DFT results

We ran harmonic transition-state theory on r2SCAN+rVV10//rev-vdW-DF2 on the reaction CH3CCHC* → CH2CCHC* + H* on Al/Ru-terminated RuAl(110) (remark: the same calculation in rev-vdW-DF2 missed its lab check on barriers; the slab's lower magnetic state isn't used) and found that its log10 of the forward rate constant in s⁻¹ (200 °C) is 10.5, its log10 of the forward rate constant in s⁻¹ (300 °C) is 10.9, its log10 of the forward rate constant in s⁻¹ (400 °C) is 11.1 and its log10 of the backward rate constant in s⁻¹ (300 °C, per site at unit coverages) is 8.1.